{"formula": "ScPtPd2", "sg": "P4/mmm", "case": "V_Sc^{0}, periodic cell with 32 atoms", "xc": "HSE06", "density of states within about 0.4 eV of the Fermi level [states/eV per atom]": 0.575}
{"formula": "Ti2TaAl9", "sg": "Fmmm", "xc": "OFR2", "density of states within about 0.4 eV of the Fermi level [states/eV per atom]": 0.350}
{"formula": "Ta2MoSi2C5", "sg": "P3m1", "xc": "HSE06", "density of states within about 0.4 eV of the Fermi level [states/eV per atom]": 0.337}
{"formula": "B2 CoGa", "sg": "Pm-3m", "xc": "r2SCAN", "density of states within about 0.4 eV of the Fermi level [states/eV per atom]": 0.588}
{"formula": "Ca2ZnGa4Al3", "sg": "C222", "case": "In_Ga (site 2 of 3), site fraction 1/12", "xc": "HSE06", "density of states within about 0.4 eV of the Fermi level [states/eV per atom]": 0.193}
{"formula": "AgCu3", "sg": "P4/mmm", "case": "Zn_Ag, doped with 25% zinc", "xc": "PBEsol", "density of states within about 0.4 eV of the Fermi level [states/eV per atom]": 0.293}
{"formula": "Ni3CuAl4", "sg": "Im-3m", "xc": "LDA", "density of states within about 0.4 eV of the Fermi level [states/eV per atom]": 0.344}
{"formula": "MoSi", "sg": "P4/nmm", "case": "B_i^{0}, periodic cell with 32 atoms", "xc": "HISS", "density of states within about 0.4 eV of the Fermi level [states/eV per atom]": 0.281}